LAK ΔSCF on r2SCAN geometries gives an O atom (bonded to 3 Hf at 2.09 to 2.16 Å and 1 Ti at 2.32 Å; bonded to the added Ti; 4.3 Å into the monoclinic HfO2(010) from the electrode's outer plane) at Ti on Hf's site (3.2 Å into the monoclinic HfO2(010) from the electrode's outer plane) in a stack of sandwich of m-phase HfO2(010) between molybdenum (110) slabs (oxygen content raised by 5.6 atoms per nm²) (remark: atoms' shifts narrowly missed their lab check; one small model of the interface) a core-level O 1s binding-energy shift (relative to the same atom without the defect) of -0.30 eV.